1. Ca2TiZrO6 (P4/mmm), on the lattice of Pb2TiZrO6: r²SCAN mean distance to the nearest neighbour 2.160 Å, mean distance from the Ca site to its 12 nearest neighbours 2.865 Å
2. Hf<sub>2</sub>NbO<sub>6</sub> (P-3m1): MACE-MPA-0 (machine-learned potential) bulk modulus 272 GPa
3. Mn<sub>3</sub>AuZn<sub>4</sub> (Cmmm): GGA-PBEsol net moment 1.1 μB/atom
4. TiOHCl (Pmm2), biaxially strained by +1.6% in the (001) plane, cell otherwise fixed: GGA-PBEsol net moment 0.3 μB/atom
5. half-Heusler TiCoSb (F-43m), uniaxial strain ε = -2.4% along [110]: PBE0 calculated band gap 2.0 eV
6. BaCaSi<sub>4</sub> (C222<sub>1</sub>), +0.75% (010) biaxial strain: GGA-PBEsol longest distance from Ba to its first shell of neighbours 4.018 Å, strain normal to the (010) plane -0.393 %
7. In<sub>2</sub>AlAsSb<sub>2</sub> (F222): GGA-PBEsol volume 24 Å³/atom
8. HfW<sub>2</sub>TiSi<sub>4</sub> (Pmm2), at 10 GPa: GGA-PBEsol density of states within about 0.2 eV of the Fermi level 0.388 states/eV per atom